Simulation summary

Q: What does GGA-PBEsol give for Dy2BiO2 in I4/mmm (at 2.5 GPa)?
A: The average volume per atom is 19.0 Å³ per atom.